Calculated properties

| crystal | case | method | remark | result |
|---|---|---|---|---|
| wurtzite AlN | N$_{\mathrm{i}}$, charge 0, spin 1/2, about Cs symmetry, nucleus: N with 1 N at 1.36 Å and 2 Al at 1.83 to 1.84 Å, part of the defect and with the most spin | r2SCAN on HSE06 geometries | - | ¹⁴N NQCC -5.15 MHz; site spin magnetisation (Voronoi-cell integration) 0.607 electrons |
| β-Si$_3$N$_4$ | C$_{\mathrm{N}}$-C$_{\mathrm{Si}}$, charge 0, spin 1/2, on the N site with 3 Si at a mean 1.73 Å, about Cs symmetry, nucleus: N with 1 C at 1.53 Å and 2 Si at 1.77 Å, 2.51 Å from the atom with the most spin, mean of 2 alike | PBEsol on HSE06 geometries | the sign means little, as η is near 1 | ¹⁴N NQCC -3.73 MHz |